Simulation summary

## wet-chemical oxidation of the Si-H bond in SiH(OH)2-H with an aqueous H2O2 solution, 3 further explicit waters, etchant at 1 mol/L, a second alternative to the lowest path found, multistep oxidation
PBE0-D3(BJ)/SMD//B3LYP-D4 results
remark: this method missed its lab check
Δ‡G at 25 °C (greatest increase from the reactants or any preceding local minimum): 104.1 kJ mol⁻¹